When a surface Si atom (bonded to 4 Ni and Si, and to O of the adsorbate; level with the adsorbate-free surface's top heavy atom) beside intact adsorbed H2O on clean NiSi(010) slab (Miller indices referred to the Pnma cell with b shortest) (coverage 0.89 per nm²) is calculated with r²SCAN+rVV10 (remark: the thin slab distorts; the surface is metastable, as it has a lower form), the shortest bond length Si-Ni is 2.23 Å, the longest bond length Si-Ni is 2.41 Å, the bond length Si-Si is 2.44 Å and the bond length Si-O (to the adsorbate) is 1.90 Å.